compound & space group & theory & remark & result \\
\hline
TlS₂IO₈ & C2/m, monoclinic & DFT-r2SCAN & - & mean Bader effective charge QB of Tl 0.90 e; mean Bader effective charge QB of S 4.00 e; mean Bader effective charge QB of I 1.74 e; mean Bader effective charge QB of O -1.33 e \\
La₂InGe₂ & Pbam, orthorhombic & DFT-r2SCAN & - & lanthanum 5d density of states at the Fermi energy per eV per lanthanum atom 0.50; lanthanum 4f density of states at the Fermi energy per eV per lanthanum atom 0.067; indium 5s density of states at the Fermi energy per eV per indium atom 0.086; indium 5p density of states at the Fermi energy per eV per indium atom 0.24; germanium 4s density of states at the Fermi energy per eV per germanium atom 0.030; germanium 4p density of states at the Fermi energy per eV per germanium atom 0.14 \\
Cu2BrCl3 & C2/m & r2SCAN+rVV10 & - & electron DOS mass mde 9.2 m₀; Nc at 300 K 7e+20 cm^-3; CB1–CB2 separation within the CBM spin channel 0.11 eV; effective mass (holes) 1.0 m₀; valence band DOS mass 5.3 m₀; Nv at 300 K 3.1e+20 cm^-3 \\
Ni₃Ir₂Ga₃ & Cmmm, orthorhombic & DFT-r2SCAN & - & worst-axis resistivity scaling figure of merit ρ0 × λ 19.0 ×10⁻¹⁶ Ω m²; degree of spin polarization of the current 25 % \\
La₆Sn₃O₂ & I4/mmm, tetragonal & DFT-r2SCAN & metallic, and in good metals electrons carry most of the heat & κel at 300 K from the Wiedemann–Franz relation 8.6 W m⁻¹ K⁻¹; Pugh's ductility index (B/G) 1.96; longitudinal sound velocity 4.06 km s⁻¹; shear sound velocity 2.24 km s⁻¹; Debye-averaged speed of sound 2.50 km s⁻¹; Debye temperature θD 241 K; κL,min 0.50 W m⁻¹ K⁻¹ \\
YZrCu₂Ga₂ & P6̄m2, hexagonal & DFT-r2SCAN & - & magnetic moment 0.12 μB/atom \\
C₉H₁₃Cl₃N₂O & P1̄, triclinic & DFT-HSE06 & - & calculated energy band gap 4.20 eV \\
ZnTeI & C2/m, monoclinic & r2SCAN+rVV10 & - & CBM effective mass 0.40 m₀ \\
La₂Cu₂As₃O & P2₁/m, monoclinic & DFT-r2SCAN & - & elastic tensor component C11 140 GPa; elastic tensor component C12 39.6 GPa; elastic tensor component C13 75.4 GPa; elastic tensor component C22 147 GPa; elastic tensor component C23 76.3 GPa; elastic tensor component C33 87.3 GPa \\
Y₂Ni₅B₄ & C2/m, monoclinic & DFT-r2SCAN & - & width of the hyperbolic region 0.00 eV; interband ε2 averaged over 800–2500 nm 34 \\
Sr₅ZnGa₄ & P4/mmm, tetragonal & DFT-r2SCAN & - & average volume of strontium atoms by Bader partitioning 21.2 Å³; average volume of zinc atoms by Bader partitioning 36.2 Å³; average volume of gallium atoms by Bader partitioning 37.5 Å³ \\
Ni₃Pd₂AuSe₈ & R3m, rhombohedral & DFT-r2SCAN & - & slope of ln(magnetic moment) vs. ln(volume) 5.14; bulk modulus under hydrostatic loading 91.4 GPa \\